First-principles data

When Ca3Hg2AsP3 (space group Cm) is calculated with DFT (LDA), the calculated E<sub>g</sub> is 0.0 eV.
When HfB (hafnium monoboride) (space group #63) is calculated with PET-OMat-S (machine-learned potential), the cell volume per atom is 13 Å3/atom.
When the (11-20) AgCaF<sub>3</sub> surface (space group #161) (5.9 Å thick) is calculated with HISS (remark: doubtful: it includes the strain energy of another functional's geometry), the γ<sub>surf</sub> is 0.4 J/m^2.
When a neutral vacant indium site (site 1 of 5) in Sn<sub>3</sub>GaIn<sub>12</sub> (space group #123) (32-atom simulation cell) is calculated with mBEEF, the DOS within ~0.4 eV of E<sub>F</sub> is 0.487 states/eV per atom.
When a neutral vacant carbon site in V<sub>3</sub>SiC (space group #62) (supercell size: 40 atoms, reference: pure elements) is calculated with MS-B86bl (remark: doubtful: it includes the strain energy of another functional's geometry), the defect formation enthalpy ΔH<sub>f</sub> is 1.7 eV.
We ran r²SCAN-L on MnPdSrGe<sub>2</sub> (space group #119) (remark: doubtful: it includes the strain energy of another functional's geometry) and found that its E<sub>f</sub> is -0.6 eV/atom.
We ran SOGGA on scandium at the niobium position (next to 2 Al, 6 Mo and 6 Nb) in AlMo<sub>5</sub>Nb<sub>6</sub> (space group #12) (1/12 substitution) and found that its substitutional energy is 0.6 eV.
We ran DFT (r2SCAN) on scandium at the iron position (next to 4 Fe and 4 Ge) in inverse Heusler CoFe<sub>2</sub>Ge (1/16 substitution) and found that its DOS within ~0.4 eV of E<sub>F</sub> is 0.568 states/eV per atom, its spin polarization near the Fermi level is -31.92 %, its total spin magnetic moment of the cell is 45.12 μ_B and its largest local magnetic moment (spin contribution) is 2.919 μ_B.
When bromine at the zinc position (site 1 of 2) in β-zinc diphosphide (space group #14) (1/16 substitution) is calculated with r²SCAN+rVV10 (remark: doubtful: the moment doesn't fit the electron count, so bands are partly filled on this k-mesh), the total spin magnetic moment of the cell is 0.500 μ_B and the largest local magnetic moment (spin contribution) is 0.086 μ_B.
When a neutral Ca vacancy in Ca6Sn2O (space group P-3m1) (27-atom cell) is calculated with DFT (r2SCAN), the average nearest-neighbor outward relaxation at the defect site is 0.173 angstrom and the maximum host-atom displacement is 0.302 angstrom.
When the (10-11) Zn<sub>3</sub>Au<sub>3</sub>Ti surface (space group #148) (11.0 Å thick) is calculated with hybrid DFT (HSE06) (remark: doubtful: it includes the strain energy of another functional's geometry), the γ<sub>surf</sub> is 1.0 J/m^2.
When the (0 0 1) MnMgF<sub>4</sub> surface (space group #15) (7.3 Å thick) is calculated with hybrid DFT (HSE06), the γ<sub>surf</sub> is 0.5 J/m^2.